## A15 V3Ga (space group Pm-3n)
rVV10 results
cell volume per atom: 13.8 A^3/atom